1. HfIn (Pnma), (010) face, 4.1 Å thick: DFT (PBEsol) specific surface energy 1.4 J m-2